When the band of the symmetric C-H stretch of CH3 bonded to C (2 modes per cell) at the reacting site after the step Ru(dmbd)(CO)3 → Ru(dmbd)(CO)2* + CO* (dmbd = 2,3-dimethylbutadiene) on bare Mo(110) (1.1 nm² cell) is calculated with r²SCAN+rVV10 (remark: such values missed their lab check in r2SCAN+rVV10; the product may have lower forms), the min. harmonic freq. in the band is 2992 cm^-1 and the harmonic wavenumber of the highest mode in the band is 3015 cm^-1. We ran r2SCAN on W occupying Al sites at the coincidence-lattice interface of Al3Sc(111) against N-terminated TaN(0001) (WC structure) (0.87 nm² of interface per solute atom, surface cell ratio 1:4, relative rotation 0°, residual TaN strain -1.6% / -1.6%) (remark: this method missed its lab check; an idealized interface, with no sites tried inside the TaN; a lower, rearranged form isn't counted; the conductor would break within itself first; the fracture surfaces are metastable) and found that its solute-induced change in the work of separation per solute atom in the Rice-Wang model, solute on the Al3Sc side after fracture (negative = embrittling) is 0.33 eV and its change in work of separation per unit area, solute on the Al3Sc fracture surface is 0.06 J m-2. When the band of the bend of OH bonded to two Al (the 2nd highest in wavenumber of 3 such; one mode per cell) at the reacting site before the step O-H* + HfBr4 → O-HfBr3* + HBr on hydroxylated α-Al2O3(0001) slab bearing 15.3 bridging OH per square nanometer of surface (1.4 nm² per periodic cell) is calculated with PBEsol (remark: such values missed their lab check in r2SCAN+rVV10; less sure, as it couples to atoms that were held), the harmonic frequency is 782 cm^-1. We ran r2SCAN on an O atom (bonded to 3 In; 2.98 Å from the defect) at an O vacancy (charge +2; the missing O was bonded to 3 In; nearest metals In at 2.3 Å, In at 2.3 Å, In at 2.4 Å, Zn at 3.1 Å and In at 3.6 Å) in amorphous InZnO_x (In/Zn = 2/1) (remark: such values missed their lab check; a learned potential made the glass) and found that its ¹⁷O QCC (C_Q) is 5.83 MHz and its EFG asymmetry parameter η is 0.61. We ran G0W0@ωB97X-D3(BJ)//ωB97X-D3(BJ) on gaseous WCl3Br2 (name: dibromotrichlorotungsten) (remark: not checked against measurements) and found that its ionization energy of occupied level 1, counted from the highest, degenerate levels grouped is 8.6 eV, its ionization energy of occupied level 2, counted from the highest, degenerate levels grouped is 10.4 eV, its ionization energy of occupied level 3, counted from the highest, degenerate levels grouped is 10.7 eV, its ionization energy of occupied level 4, counted from the highest, degenerate levels grouped is 11.2 eV, its ionization energy of occupied level 5, counted from the highest, degenerate levels grouped is 11.3 eV and its ionization energy of occupied level 6, counted from the highest, degenerate levels grouped is 11.6 eV. When the As–C complex (As_Si–C_O) in alpha-quartz SiO2 (P3221, trigonal) (overall spin moment 2 μB when the defect charge is +3, 1 μB when it is +2, metastable arrangement when it is +2) is calculated with r2SCAN (remark: it has rearranged away from the named sites; one charge is never the lowest (negative U); the same atoms are lower as another defect; the spin is unsure; the pair isn't bound at some charges; an unsure charge correction; such barriers missed their lab check, and real ones can be far lower), the height of the crossing point above the initial-state minimum in the configuration coordinate diagram, hole capture at q = +2 is 0.31 eV and the E_b (Marcus), hole capture, q = +2 is 0.30 eV. When a substitutional Pd impurity at the Ti site in rutile TiO2 (P42/mnm, tetragonal) (M_tot = 0 μ_B at q = 0, M_tot = 1 μ_B at q = -1) is calculated with HISS (remark: depends on the cell's size; the host also self-traps holes; such values missed their lab check), the PL band width W(0 K) for hole capture by the -1 state is 0.66 eV. When one I atom captured by the Os monovacancy in intermetallic OsAl (Pm-3m, cubic) (I coordination: 8 Al + 6 Os) is calculated with RPBE on rescaled r²SCAN geometries (remark: not checked against measurements; the lowest interstitial has a host atom off its site, which may take a high barrier to reach; the small cell strains the interstitial, raising its energy), the E_b of interstitial I to the vacancy (no ZPE, E_b > 0 for attraction) is 6.95 eV and the I–vacancy binding energy (relative to interstitial I, positive for attraction, with r2SCAN ZPE correction) is 6.96 eV.